First-principles data

At the PBEsol level, Zn2InGaAl2O8 in C2/m shows an energy of mixing from ZnInAlO4 and ZnGaAlO4 in the Imma structure of 6.386 meV/atom.